Simulation summary

1. Ca6IrPd3Sr4 (P1): SOGGA11 (remark: doubtful: it includes the strain energy of another functional's geometry) E_form -0.30 eV atom⁻¹
2. CoSTe (P3m1), 2D sheet, 1 layer: hybrid DFT (HSE06) (remark: doubtful: it includes the strain energy of another functional's geometry) E_form -0.16 eV atom⁻¹
3. Br4CsCu2Li (I222): DFT (r2SCAN) E_form -1.22 eV atom⁻¹
4. AgAlSTe (I2_12_12_1): hybrid DFT (HSE06) E_form -0.66 eV atom⁻¹